Calculated properties

When La2TiPd9 [P4/mmm] is calculated with r²SCAN, the rigidity modulus is 54 GPa and the tensile modulus is 144 GPa.
We ran r2SCAN+rVV10 on Sc5As2Se [Pnma] and found that its rigidity modulus is 49 GPa and its tensile modulus is 125 GPa.